According to PBEsol, CdK2O4Pb in P2/m has a lowest optical phonon frequency at Γ (imaginary shown as negative) of 80.95 1/cm. At the PBEsol level, CaNiRuSi2 in I-4m2 shows a lowest optical phonon frequency at Γ (imaginary shown as negative) of 194.2 1/cm, a phonon-limited basal-plane resistivity at 300 K of 14.95 μΩ cm, a phonon contribution to the c-axis resistivity at 300 K of 11.20 μΩ cm, an EPC constant λ of 0.220 and an electron MFP at 300 K of 11.73 nm. According to r2SCAN, BiFe2O8Sb in Immm (+2.4% uniaxial strain along [100], other dimensions held) has a lowest optical phonon frequency at Γ (imaginary shown as negative) of 77.30 1/cm. According to PET-OMAD-S (machine-learned potential), NSc2Zr in Immm has a lowest optical phonon frequency at Γ (imaginary shown as negative) of 171.4 1/cm. At the HISS level, T′-lanthanum cuprate in I4/mmm (-1.5% biaxial strain in the (100) plane) shows a lowest optical phonon frequency at Γ (imaginary shown as negative) of 133.2 1/cm. According to r2SCAN, SrO2 in Immm has a lowest optical phonon frequency at Γ (imaginary shown as negative) of 187.0 1/cm. At the SevenNet-l3i5 (machine-learned potential) level, RuV2 in P4/mmm shows a lowest optical phonon frequency at Γ (imaginary shown as negative) of -191.5 1/cm. At the r2SCAN level, C3Si3Sn2 in Pm (+0.5% biaxial strain in the (100) plane) shows a lowest optical phonon frequency at Γ (imaginary shown as negative) of 77.58 1/cm.